Q: What does DFT (r2SCAN) give for Tl3Cu4Te4 (space group I4/mmm) (no spin)?
A: The V/N is 26.0 Å3/atom.

Task: estimate the DFT (r2SCAN) result for Nb3Ir4Sn4 (space group P-43m).
Answer: theoretical density 10.60 g/cm³, formation energy with respect to competing phases 306 meV atom⁻¹, cohesive energy (E_coh) 5.82 eV per atom and total density of states (TDOS) at E_F 0.88 per eV per atom